First-principles data

Within PBEsol on HSE06 geometries, a Ga dangling bond (backed by two As and one O) with added F (charge 0; 0.1 Å into the In0.5Ga0.5As from the interface; nearest its centre are F at 0.9 Å, Ga at 0.9 Å and O at 2.4 Å) in a stack of Al2O3/In0.5Ga0.5As(001) stack (cation-terminated substrate) (remark: atoms' shifts narrowly missed their lab check; one small model of the interface; the alloy is an ordered stand-in) is found to have an initial-state Ga 2p XPS shift produced by the defect at a single atomic site 0.9 Å from its center of -0.08 eV, an initial-state O 1s XPS shift produced by the defect at a single atomic site 2.4 Å from its center of 0.07 eV, an initial-state As 3d XPS shift produced by the defect at a single atomic site 2.8 Å from its center of 0.05 eV, an initial-state As 3d XPS shift produced by the defect at a single atomic site 2.9 Å from its center of 0.05 eV, an initial-state O 1s XPS shift produced by the defect at a single atomic site 3.2 Å from its center of -0.10 eV and an initial-state Al 2p XPS shift produced by the defect at a single atomic site 3.2 Å from its center of 0.00 eV.

Within PBEsol on HSE06 geometries, a Ga dangling bond (backed by three N) (charge +1; 1.0 Å into the GaN from the interface; nearest its centre are Ga at 0.0 Å, N at 1.9 Å and N at 1.9 Å) in a stack of GaN(1-100)–SiO2 interface structure (remark: atoms' shifts narrowly missed their lab check; one small model of the interface) is found to have a mean defect-induced chemical shift of the gallium 2p binding energy (initial state, 4 atoms at 3.2 Å from the defect centre) of 0.54 eV, a mean defect-induced chemical shift of the oxygen 1s binding energy (initial state, 2 atoms at 3.4 Å from the defect centre) of 0.66 eV and a mean defect-induced chemical shift of the nitrogen 1s binding energy (initial state, 2 atoms at 3.4 Å from the defect centre) of 0.49 eV.

Within PBEsol on HSE06 geometries, an N vacancy (charge +1; 4.2 Å into the GaN from the interface at the Ga face (0001) of GaN; nearest its centre are Ga at 2.0 Å, Ga at 2.0 Å and Ga at 2.0 Å) in a stack of fully strained Al0.25Ga0.75N epilayer on GaN(0001) (remark: atoms' shifts narrowly missed their lab check; one small model of the interface; the alloy is an ordered stand-in) is found to have a mean initial-state Ga 2p core-electron binding energy shift (ΔCEBE) induced by the defect on 3 atoms lying 2.0 Å from its centre, the lower in value of 2 classes at that radius of 0.90 eV, an initial-state ΔBE(Ga 2p) due to the defect (single atom, higher ΔBE of 2 site types 2.0 Å from defect center) of 0.97 eV, a mean initial-state N 1s core-electron binding energy shift (ΔCEBE) induced by the defect on 9 atoms lying 3.2 Å from its centre, the lower in value of 2 classes at that radius of 0.48 eV, a mean defect-induced chemical shift of the nitrogen 1s binding energy (initial state, 3 atoms, higher-valued of 2 environments at 3.2 Å from the defect centre) of 0.53 eV and an initial-state Ga 2p XPS shift produced by the defect at a single atomic site 3.2 Å from its center of 0.31 eV.

Within PBEsol on HSE06 geometries, an In vacancy with added H (charge +1; spin moment 1 μB; 1.6 Å into the amorphous In3GaZn2O8 from the interface; nearest its centre are Zn at 1.1 Å, O at 1.6 Å and O at 2.0 Å) in a stack of amorphous In3GaZn2O8 with an amorphous Al2O3 overlayer (remark: atoms' shifts narrowly missed their lab check; one small model of the interface; the passivant doesn't stay bonded at the defect) is found to have an initial-state Ga 2p XPS shift produced by the defect at a single atomic site 3.2 Å from its center of 0.45 eV, an initial-state In 3d XPS shift produced by the defect at a single atomic site 3.2 Å from its center of 0.27 eV, an initial-state O 1s XPS shift produced by the defect at a single atomic site 3.5 Å from its center of 2.60 eV, an initial-state O 1s XPS shift produced by the defect at a single atomic site 3.6 Å from its center of 3.27 eV, an initial-state In 3d XPS shift produced by the defect at a single atomic site 3.7 Å from its center of -0.02 eV and an initial-state Al 2p XPS shift produced by the defect at a single atomic site 3.9 Å from its center of 0.39 eV.

Within PBEsol on HSE06 geometries, an O vacancy with added F (charge +1; 6.3 Å into the amorphous InGaZnO4 from the interface; nearest its centre are F at 0.0 Å, Ga at 2.0 Å and Zn at 2.2 Å) in a stack of amorphous Al2O3 on amorphous InGaZnO4 (remark: atoms' shifts narrowly missed their lab check; one small model of the interface) is found to have an initial-state Ga 2p XPS shift produced by the defect at a single atomic site 3.2 Å from its center of 0.25 eV, an initial-state O 1s XPS shift produced by the defect at a single atomic site 3.2 Å from its center of 0.35 eV and an initial-state In 3d XPS shift produced by the defect at a single atomic site 3.5 Å from its center of 0.25 eV.

Within PBEsol on HSE06 geometries, a Ga dangling bond (backed by three N) (charge +1; 1.1 Å into the Al0.25Ga0.75N from the interface at the metal face (0001) of Al0.25Ga0.75N; nearest its centre are Ga at 0.0 Å, N at 1.9 Å and N at 1.9 Å) in a stack of Si3N4 on the polar faces of Al0.25Ga0.75N (remark: atoms' shifts narrowly missed their lab check; one small model of the interface) is found to have an initial-state Ga 2p XPS shift produced by the defect at a single atomic site 3.3 Å from its center of 0.41 eV, an initial-state Al 2p XPS shift produced by the defect at a single atomic site 3.3 Å from its center of 0.38 eV, an initial-state N 1s XPS shift produced by the defect at a single atomic site 3.5 Å from its center of 0.51 eV and a mean defect-induced chemical shift of the nitrogen 1s binding energy (initial state, 2 atoms at 3.7 Å from the defect centre) of 0.33 eV.

Interstitial H (charge -1; 1.1 Å into the amorphous Al2O3 from the interface; nearest its centre are H at 0.0 Å, Ga at 1.6 Å and Al at 2.3 Å) in a stack of amorphous-Al2O3/β-Ga2O3(-201) stack was studied in PBEsol on HSE06 geometries (remark: atoms' shifts narrowly missed their lab check; one small model of the interface; the glass has partly ordered), where its initial-state Ga 2p XPS shift produced by the defect at a single atomic site 1.6 Å from its center equals -0.90 eV, its initial-state Al 2p XPS shift produced by the defect at a single atomic site 2.3 Å from its center equals -0.36 eV, its initial-state O 1s XPS shift produced by the defect at a single atomic site 2.3 Å from its center equals -0.45 eV, its initial-state Al 2p XPS shift produced by the defect at a single atomic site 2.5 Å from its center equals -0.34 eV, its initial-state O 1s XPS shift produced by the defect at a single atomic site 2.5 Å from its center equals -1.04 eV and its initial-state O 1s core-level shift (CLS) in binding energy due to the defect for a single atom at 2.6 Å from its centre (3rd highest in value of 3 inequivalent sites there) equals -0.98 eV.